Calculated properties

Calculations on BaAl2TeI6 in Cc with r2SCAN+rVV10 yield a magnetic moment of 0.0 μB/atom.